Compound  Symmetry  Case  Theory  Remark  Result
Fe-Co compound Fe2Co3  I4/mmm, #139  -  r²SCAN+rVV10  -  r2SCAN+rVV10 work of adhesion Wad with Cu(001) 3.25 J/m²; interface energy with Cu(001) (r2SCAN+rVV10) 1.95 J/m²; r2SCAN+rVV10 wetting ratio with Cu(001) 0.795
Mo0.5W0.5S2 on PtSSe  -  -  r²SCAN+rVV10 with HSE06 band edges  this method failed a lab check: barrier for holes  ΔEv (PtSSe relative to Mo0.5W0.5S2) 0.0111 eV
orthorhombic Pd3Te2(010) grown on rhombohedral NiS(11-20)  -  -  r²SCAN+rVV10  -  work of separation 1.21 J/m²; shortest nearest-neighbor distance across the interface 2.33 angstrom
orthorhombic Cr3C2(100) grown on orthorhombic CrB(010)  -  -  r²SCAN+rVV10  -  work of separation 5.87 J/m²; shortest nearest-neighbor distance across the interface 2.02 angstrom; contact potential difference (CPD) 0.141 eV
R-3m RbTmO2(0001) on I-42d CuInSe2(101)  -  -  r²SCAN+rVV10 with HSE06 band edges  4f levels left out  ΔEv (RbTmO2 relative to CuInSe2) 0.0511 eV; ΔEc (RbTmO2 relative to CuInSe2) 4.43 eV
Ca-La-Au compound Ca2LaAu3  P21/m, #11  -  DFT (r2SCAN)  -  shear elastic modulus 21 GPa; Young's modulus 56 GPa
R-3m PdCoO2(0001) on Cmc21 MoP2(111)  -  -  r²SCAN+rVV10  -  work of separation 4.39 J/m²; shortest nearest-neighbor distance across the interface 2.19 angstrom; contact potential difference (CPD) -0.303 eV
monoclinic Cu2GeS3(010) grown on pyrochlore La2Zr2O7(110)  -  -  r²SCAN+rVV10  -  work of separation 0.870 J/m²; shortest nearest-neighbor distance across the interface 1.80 angstrom; interface dipole barrier 1.29 eV
monoclinic ZnWO4(110) on tetragonal Sr4As2O(001), coincidence cell 2  -  -  r²SCAN+rVV10 with HSE06 band edges  -  ΔEv (ZnWO4 relative to Sr4As2O) -3.62 eV; ΔEc (ZnWO4 relative to Sr4As2O) -1.02 eV
Pmmn RuB2(110) on I41/amd Mg2NF(101)  -  -  r²SCAN+rVV10 with HSE06 band edges  this method failed a lab check: a barrier's change between two metals on one substrate  Ec − EF at the interface 2.07 eV; EF − Ev at the interface 1.60 eV
fcc Cu(110) grown on monoclinic AlGa3N4(010) [wurtzite (11-20)]  -  -  r²SCAN+rVV10  -  shortest nearest-neighbor distance across the interface 1.97 angstrom; interface dipole barrier 0.0353 eV
monoclinic TaAs2(20-1) grown on monoclinic Ta2O5(110)  -  -  r²SCAN+rVV10  this method failed a lab check: work of separation  work of separation 0.771 J/m²
monoclinic NbTe2  C2/m, #12  -  r²SCAN+rVV10  -  magnetic moment 0.0 μB per atom
bilayer with CdBr2 on top of WSeS  -  -  r²SCAN+rVV10 with HSE06 band edges  this method failed a lab check: barrier for holes  ΔEv (WSeS relative to CdBr2) 1.99 eV
cubic MgRh2O4(100) grown on cubic InP(100), coincidence cell 2  -  -  r²SCAN+rVV10  -  shortest nearest-neighbor distance across the interface 1.65 angstrom; interface dipole barrier -0.0730 eV
Ti3Ni2Zn3  P4/mmm  -  DFT (r2SCAN)  -  heat of formation -0.3 eV per atom
α-Mg3Sb2(0001) grown on trigonal Sm2O2Se(01-11)  -  -  r²SCAN+rVV10  -  work of separation 0.851 J/m²; shortest nearest-neighbor distance across the interface 1.98 angstrom; interface dipole barrier 0.00205 eV
NaF(001) covered by Ti(0001)  -  -  r²SCAN+rVV10  this method failed a lab check: a work of adhesion's change between two substrates  work of separation 0.710 J/m²; min(W_sep, 2γ_metal) 0.714 J/m²; wetting angle θ 135 deg
orthorhombic MoO3(100) grown on rhombohedral TlSbTe2(01-12)  -  -  r²SCAN+rVV10  -  work of separation 0.308 J/m²; shortest nearest-neighbor distance across the interface 2.86 angstrom; interface dipole barrier 1.61 eV
P-421m BaSe3(100) on F-43m InAs(111)A  -  -  r²SCAN+rVV10  -  work of separation 1.04 J/m²; shortest nearest-neighbor distance across the interface 2.49 angstrom; interface dipole barrier 0.408 eV
bilayer with HfS3 on top of phosphorene  -  -  HSE06 with r²SCAN's spin-orbit shift  -  calculated band gap of phosphorene 1.55 eV; calculated band gap of HfS3 1.94 eV
amorphous Hf0.8Al0.2O1.9 on GaN  -  -  r²SCAN with hybrid band edges  a learned potential made the glass; this method failed a lab check: barrier for electrons  ΔEc (Hf0.8Al0.2O1.9 relative to GaN) 2.22 eV
tetragonal Nb3Si2(100) grown on tetragonal BaWO4(112)  -  -  r²SCAN+rVV10  -  shortest nearest-neighbor distance across the interface 1.95 angstrom; interface dipole barrier 0.118 eV
cubic LuPd(100) grown on fcc Co(100), coincidence cell 3  -  -  r²SCAN+rVV10  -  work of separation 3.39 J/m²; shortest nearest-neighbor distance across the interface 2.61 angstrom; contact potential difference (CPD) 0.0428 eV
tetragonal TaO2(100) grown on orthorhombic MgGeN2(010)  -  -  r²SCAN+rVV10  this method failed a lab check: work of separation  work of separation 2.58 J/m²
face-centered cubic Ag(100) grown on trigonal CaSb2O6(10-12)  -  -  r²SCAN+rVV10  -  shortest nearest-neighbor distance across the interface 2.21 angstrom; interface dipole barrier -1.03 eV
tetragonal Cs2HgO2(001) grown on hexagonal MoTe2(0001)  -  -  r²SCAN+rVV10  -  work of separation 0.250 J/m²; shortest nearest-neighbor distance across the interface 3.99 angstrom; interface dipole barrier -1.63 eV
Pnma TiSi(110) on R-3m Bi(01-12)  -  -  r²SCAN+rVV10  -  work of separation 1.18 J/m²; shortest nearest-neighbor distance across the interface 2.72 angstrom; contact potential difference (CPD) 0.277 eV
Fm-3m CsH(100) on Immm RbO(001), fit 2  -  -  r²SCAN+rVV10 with HSE06 band edges  -  ΔEv (CsH relative to RbO) -2.05 eV; ΔEc (CsH relative to RbO) -2.32 eV
cubic SrTiO3(100) contacted by rhombohedral Ni3S2(10-11)  -  -  r²SCAN+rVV10 with HSE06 band edges  this method failed a lab check: a barrier's change between two metals on one substrate  Ec − EF at the interface 0.720 eV; EF − Ev at the interface 2.62 eV
iron aluminum boride Fe10AlB3  Fm-3m, #225  (311)-oriented surface  DFT (r2SCAN)  -  surface energy per unit area 2.5 J/m²
Zn0.375Cd0.625Se/Hg0.125Zn0.5625Cd0.1875Mg0.125Se heterostructure, strained to InP (001)  -  -  HSE06+SOC  -  ΔEc (Hg0.125Zn0.5625Cd0.1875Mg0.125Se relative to Zn0.375Cd0.625Se) 0.0930 eV; ΔEv (Zn0.375Cd0.625Se relative to Hg0.125Zn0.5625Cd0.1875Mg0.125Se) -0.0104 eV; calculated band gap of Zn0.375Cd0.625Se 1.62 eV; calculated band gap of Hg0.125Zn0.5625Cd0.1875Mg0.125Se 1.70 eV